Calculated properties

ZnNiPt2O6 (Cmmm, No. 65)
functional: r²SCAN+U
elastic constant (C11): 366 GPa
elastic constant (C12): 148 GPa
elastic constant (C13): 122 GPa
elastic constant (C22): 414 GPa
elastic constant (C23): 178 GPa
elastic constant (C33): 383 GPa

PbPaVO5 (C2/c)
functional: r²SCAN
energy of formation: -2.7 eV/atom